DFT results

crystal & space group & system & theory & result \\
\hline
K2Ca3Si3O10 & C2/c & - & r2SCAN & root-mean-square displacement of K along one axis at 0 K 0.055 Å; root-mean-square displacement of Ca along one axis at 0 K 0.049 Å; root-mean-square displacement of Si along one axis at 0 K 0.041 Å; root-mean-square displacement of O along one axis at 0 K 0.061 Å \\
Pr5As2O10Cl & C2/m & - & r2SCAN & shortest As–O distance 1.76 Å; shortest Pr–O distance 2.32 Å; shortest O–Cl distance 3.29 Å \\
Zr3Pd4Bi2Sb2 & I-42m & holes & HSE06 with spin–orbit coupling & maximum power factor per unit relaxation time (PF/τ) for Seebeck magnitudes ≥ 100 μV/K at room temperature 13 ×10¹⁰ W/(m K² s) \\
Li$_{2}$VO(SO$_{4}$)$_{2}$ & I4cm, No. 108 & - & r2SCAN+U & F$_{vib}$ including zero-point energy at 50 K 94 meV/atom; F$_{vib}$ including zero-point energy at 100 K 92 meV/atom; F$_{vib}$ including zero-point energy at 200 K 84 meV/atom; F$_{vib}$ including zero-point energy at 298 K 69 meV/atom; F$_{vib}$ including zero-point energy at 600 K -6 meV/atom; F$_{vib}$ including zero-point energy at 1000 K -156 meV/atom \\